| Compound | Symmetry | Functional | Calculated band gap [eV] |
|---|---|---|---|
| Ag6SiSb | Pmm2 | PBE+D3(BJ) | 0.00 |